Simulation summary

| crystal | symmetry | case | theory | remark | result |
|---|---|---|---|---|---|
| reaction CH3OH* → CH3* + OH* on Si-terminated IrSi(011) (axes b < a < c) | - | - | harmonic transition-state theory on RPBE//rev-vdW-DF2 | - | log10 k_fwd (s⁻¹) at 200 °C 2.0; log10 k_fwd (s⁻¹) at 300 °C 4.0; log10 k_fwd (s⁻¹) at 400 °C 5.4; lg(k_rev/s⁻¹) at 300 °C, site-normalised, unit coverages -12.8; log10 γ at 300 °C, γ = reaction probability per gas-surface collision -9.5 |
| Co at the Σ11 (113)[1-10] symmetric tilt grain boundary in fcc Ir | - | substituting for Ir, 2.72 solute atoms per nm² | LDA + Landauer transport | the same calculation in r2SCAN missed its lab check on pure metals' clean boundaries; the functionals differ widely on the added resistance; what a magnetic solute adds depends strongly on the functional; may not be converged | spin-up resistance-area product 0.679 fΩ m²; spin-down areal resistance 0.584 fΩ m² |
| wurtzite GaN | P63mc | interstitial Pt, charge 0 | DFT-r2SCAN | - | QTAIM charge of a single Ga atom 4.6 Å away from the defect centre 1.61 e; QTAIM charge of a single Ga atom 4.8 Å away from the defect centre 1.60 e |
| gaseous MoO(SiH3O)(SiH3)Cl2 | - | - | ωB97X-D3(BJ) | - | net dipole moment 1.81 D |
| gas-phase dissociative ionization e⁻ + Mo(EtCp)2H2 → Mo(EtCp)H2 + EtCp⁺ + 2 e⁻ | - | - | ωB97M-V//ωB97X-D3(BJ) | not checked against measurements; a ground state's spin is unsure | Eth (thermochemical, 0 K) 12.83 eV |
| wurtzite AlN | P63mc | H on N's site, charge -1, 1 unpaired electron, H relaxed off the site, like an interstitial beside a vacancy, no free-carrier scattering, 1e20 defects/cm³, averaged over directions | HSE06 (partly with r2SCAN force constants) + T-matrix and Boltzmann transport | the same calculation in r2SCAN missed its lab check on dopants that give free carriers; the defect's scattering is probably a little low; leaves out scattering by the defect's spin or reorientation; the change in the bonds probably reaches beyond the atoms calculated; from a small supercell, whose images affect the defect strongly; rough, as a distortion around the defect is nearly unstable | lattice thermal conductivity κL at 300 K including only the force-constant perturbation of the defect 105 W m⁻¹ K⁻¹ |
| Sr-site-substituted SrTiO3 in the perovskite structure (3 Ba per 4 f.u.) | - | lowest arrangement found, (111) film clamped to the lattice of SrRuO3, space group Pm | DFT (LDA) | not checked against measurements; for one orientation of the dopants | strain energy relative to the unstrained cell 32.8 meV per formula unit; average in-plane stress σ_avg (> 0 for tension) -6.1 GPa; applied in-plane strain ε∥ (biaxial, tensile > 0) -1.54 % |
| gas-phase reaction GeCl4 + H2S → GeCl3(SH) + HCl | - | - | ωB97M-V//PBE0-D3(BJ) | not checked against measurements; the barrier from the reactants' complex may be much higher | Δ‡H (one step, 298 K, from separated reactants) 132.4 kJ mol⁻¹; single-step Gibbs energy of the transition state relative to separated reactants at 298 K and 1 bar 173 kJ mol⁻¹; single-step Gibbs energy of the transition state relative to separated reactants at 500 K and 1 bar 201 kJ mol⁻¹; single-step Gibbs energy of the transition state relative to separated reactants at 700 K and 1 bar 229 kJ mol⁻¹ |
| N on O's site in a stack of orthorhombic Hf0.5Zr0.5O2 between TiN(111) electrodes with 5.6 more O per nm² | - | 1.3 Å from the electrode's outer plane at interface 2, at a site bonded to 3 Ti + 1 Zr, 6.3×10¹³ per cm² | DFT-r2SCAN | one site in one model | number of electrons transferred from the defect to the electrode (Bader) -0.33; shortest bond distance from the N atom, to a neighboring Ti 2.08 Å; atoms-in-molecules (AIM) net charge on the nitrogen atom -1.74 e |
| bare Mo(110) versus amorphous Si3N4 with surface densities of 4.3 nm⁻² NH2 and 4.3 nm⁻² NH | - | initial uptake of MoO2Cl2 after the inhibitor acetylacetone (enol) (100 Pa; a layer with a one-molecule gap in each cell wherever it stays), precursor at 10 Pa | transition-state theory on optB88-vdW//r2SCAN+rVV10 (no better than guessing on published processes) | r2SCAN+rVV10 missed its lab check on sticking probabilities; first steps on ideal surfaces, not a film's selectivity; one patch of a glass that a learned potential made; the limits are for a further step that takes 1 s or no time; the slab has a lower form; this approach missed its lab check on selectivity; uptake on Mo(110) may be too high | lower limit of log10 of the uptake-rate ratio Mo(110)/Si3N4 at 550 °C 1.9; upper bound for the uptake rate on Mo(110) relative to that on Si3N4, as log10, at 550 °C 6.0 |
| NbAl3 (niobium trialuminide) | I4/mmm | F_i migration, at the highest saddle for diffusion within the (001) plane, F next to 2 Al | DFT-r2SCAN | - | lower F vibrational frequency ħω normal to the jump path in a rigid host lattice 15 meV; higher vibrational energy ħω of F perpendicular to the migration path (host atoms fixed) 77 meV |
| ordered Hf0.5Zr0.5O2 | Cmmm | P_O defect, on the 4g site with 1 Hf + 2 Zr neighbours at a mean 2.10 Å | DFT-HSE06 | the host's gap may be too narrow; not checked against measurements | charge-state transition level (+3/−1) referenced to the VBM 3.25 eV; charge-state transition level (+3/−1) under the CBM 2.07 eV |
| reaction Ru(cyclo[CH2CHCHCHCHCH])(PhEt)* → Ru(PhEt)* + cyclo[CH2CHCHCHCHCH]* on Ru(10-15) | - | PhEt: ethylbenzene | rev-vdW-DF2 | this method missed its lab check; the barrier may be far too high, as the path may not begin at the reactant's lowest pose; no saddle, as the path falls straight to the products | Ea along the proposed path (from the adsorbed reactant) 0.52 eV |
| gas-phase ion-pair formation e⁻ + ZnMe(NHMe) → ZnMe⁻ + NHMe⁺ (rearranged) + e⁻ | - | - | r2SCAN-D4//ωB97X-D3(BJ) | not checked against measurements | Eth (thermochemical, 0 K) 8.50 eV |
| amorphous multicomponent oxide with In, Ga and Zn cations in a mole ratio of 5:1:3 | - | O atom (bonded to 1 In, 1 Ga and 2 Zn; 3.24 Å from the defect) at interstitial H (charge -1; as H on metal; nearest metals Zn at 1.7 Å, Zn at 1.8 Å, Zn at 1.9 Å, In at 3.3 Å and In at 3.3 Å) | DFT-r2SCAN | such values missed their lab check; a learned potential made the glass; usually not the lowest form at this charge | ¹⁷O QCC (C_Q) -4.34 MHz; quadrupolar asymmetry parameter ηQ 0.43 |
| reaction of Si(NH2)2F-NHSiH3 (Si3N4 cluster model) with two HF in water to break the Si–N bond | - | 3 further explicit waters, etchant at 1 mol/L, its parts already together, associative path | ωB97M-V/SMD//B3LYP-D4 | this method missed its lab check; the change with temperature is unreliable; probably overstates the barrier, as another protonated group would leave first; ωB97M-V's Si-N barriers are far below those from measured etch rates | activation free energy at 80 °C (largest rise from the reactants or any earlier minimum) 52.3 kJ mol⁻¹; log10 of the pseudo-first-order Eyring rate constant per bond in s⁻¹ at 80 °C and 1 mol/L preassociated etchant 5.1 |